Computed values

Task: estimate the HSE06 ΔSCF on r2SCAN+rVV10 geometries result for a Xe atom (no bond to the surface) of reacted XeF2 (split into Xe (with no bond to the surface), F (on Si) and CH3F (with CH3 from the slab, with no bond to the surface)) on α-cristobalite SiO2(101) with 2.4 OSiMe3 and 2.4 OH per nm² (coverage 0.61 per nm²) (remark: its lab check passed, but had no case like this; one of several forms of this termination; other products may be lower).
Answer: Xe 3d5/2 XPS peak position on a binding-energy scale zeroed at the adsorbate-free surface's vacuum level and calibrated with one measured line 675.18 eV

Q: What does HSE06 on r2SCAN geometries give for an In atom (neighbours O at 2.05, 2.13, 2.14, 2.15 and 2.27 Å; nearest metal Ga at 2.99 Å; 3.97 Å from the defect) at an O vacancy holding one H (charge 0; as H on metal; the missing O was bonded to 2 In and 1 Zn; nearest metals In at 1.8 Å, In at 2.0 Å, In at 2.6 Å, Ga at 3.2 Å and Ga at 3.3 Å) in InGaZnO₄ (amorphous, quench rate = 270 K/ps) (remark: a learned potential made the glass; this form is never the stable one in HSE06)?
A: The s-orbital spin population in the atom's PAW sphere is 0.020 electrons, the np↑ − np↓ within the atomic PAW sphere is 0.025 electrons and the d-orbital spin population in the atom's PAW sphere is 0.012 electrons.